compound  symmetry  theory  result
NiLa  Cmcm  PBE  volume 23.1 Å^3/atom
CrAl2F9  P-3m1  r2SCAN+U  largest local moment 2.40 Bohr magnetons; saturation magnetization 0.00 T; energy by which FM order is favored over the best competing order -1 meV per magnetic atom